DFT results

Task: estimate the DFT (r2SCAN) result for the (O_N–C_N) defect complex in β-silicon nitride [P6_3/m] (charge 0, Cs symmetry, atom: the defect's C, with 3 Si as neighbours).
Answer: ω_E (stiffest axis, all other atoms clamped) 1088 1/cm, Einstein wavenumber along the intermediate principal axis (all other atoms fixed) 952 1/cm and ν̃_E (softest axis, all other atoms fixed) 400 1/cm

Task: estimate the r2SCAN+rVV10 result for a full inhibitor layer of isopropanol (bound by iPrOH → C3H7O* + ½ H2) on bare Mo(110) slab (1.54 nm² cell, 3.9 molecules per nm²) (remark: the full layer's count is a toss-up).
Answer: work function φ 2.60 eV

Q: What does r2SCAN + Landauer transport give for the fcc Cu(111) / 3 H atoms per nm² / fcc Cu(111) junction (listed from the bottom up, close-packed rows parallel, the two leads aligned) (remark: this method missed its lab check on sharp joins of pure metals; an idealized interface)?
A: The resistance-area product is 0.0769 fΩ m², the mean electron reflection probability is 7.90 % and the areal Landauer conductance is 1.028 ×10¹⁵ S/m².

Q: What does r2SCAN+rVV10 give for wurtzite GaN with Ca on 8.33% of the cation sites and Ti on 8.33% of the cation sites ((0001) film at -2% biaxial strain, one quasi-random Ga40Ca4Ti4N48 cell) (remark: not checked against measurements)?
A: The thickness coupling coefficient kt² is 1.8 %.

Task: estimate the ωB97M-V/SMD//B3LYP-D4 result for the wet-etch step in which aqueous OH⁻ breaks the Si-O bond of the SiO2 cluster model SiF3-OSi(OH)2F (3 further explicit waters, etchant at 1 mol/L, associative path) (remark: this method missed its lab check; the vibrations don't confirm a saddle).
Answer: free energy of the Si–O bond-forming transition state TS1 relative to the isolated reactants at 25 °C -28.6 kJ mol⁻¹

Q: What does PBEsol + defect scattering theory give for an O_i center in VSi2 (vanadium disilicide) [P6_222] (remark: not checked against measurements; only the initial slope, as a whole at.% may add far less)?
A: The orientationally averaged specific residual resistivity (dilute limit) is 45.8 μΩ cm per at.%.

Q: What does ωB97M-V/SMD//B3LYP-D4 give for the first transition state in the aqueous cleavage of the Si-O bond of SiF-O at a corner of the cube Si8O12, whose other corners bear H (a cluster model of SiO2) by H3PO4 (3 further explicit waters, etchant at 1 mol/L, associative path; at this point: Si-O forms)?
A: The WBI of the Si–O bond to the leaving group is 0.70, the IAO net charge q(Si) of the central atom is 1.96 e, the q_IAO(leaving O) is -1.00 e and the Wiberg bond index of the forming Si–O bond is 0.26.

Q: What does PBEsol + a wind-force scattering model give for the jump of one host Si atom into a neighboring Si vacancy in CoSi [P213] (2.71 Å jump with fractional vector -0.19, 0.31, 0.5) (remark: the same calculation in r2SCAN missed its lab check; the scattering model may not suit this case; may be far off, as the crystal has few carriers; not relaxed in its magnetic state; its sign is often wrong in transition metals)?
A: The wind effective valence times resistivity, K, with the current parallel to the atomic jump (negative sign for a wind force along the electron flow) is 54 μΩ·cm.

Task: estimate the ωB97M(2)//PBE0-D3(BJ) result for the gas-phase reaction ReO3F → ReO3 + F.
Answer: bond dissociation enthalpy at 298 K 521.2 kJ mol⁻¹

Q: What does scalar-relativistic CCSD(T) give for the isolated neutral Zn–Mo diatomic system (lowest electronic state found, relative to the separate atoms) (remark: not checked against measurements)?
A: The potential energy of interaction with the atoms 0.7 Å apart is 581.0 eV, the potential energy of interaction with the atoms 0.8 Å apart is 339.9 eV, the potential energy of interaction with the atoms 0.9 Å apart is 209.6 eV, the potential energy of interaction with the atoms 1 Å apart is 133.6 eV, the potential energy of interaction with the atoms 1.1 Å apart is 86.69 eV and the potential energy of interaction with the atoms 1.2 Å apart is 56.75 eV.

Task: estimate the HSE06 on r2SCAN+rVV10 geometries result for polar orthorhombic HfO2 (space group 29) with cation-site In at 18.8% and compensating O vacancies on 4.69% of the O sublattice (stress-free, one quasi-random Hf26In6O61 cell, lowest unconstrained path found for polarization reversal in 32 formula units).
Answer: calculated E_g (at the transition state) 4.41 eV

Task: estimate the DFT (r2SCAN) result for Th impurity at the Σ5 (210)[001] symmetric tilt grain boundary in face-centered cubic Ir (most stable site, one solute atom per 0.83 nm²).
Answer: distance from the Th solute to the nearest Ir atom 2.93 Å, net atomic charge of the Th solute (Bader) 1.86 e and Voronoi volume of the Th solute 18.7 Å³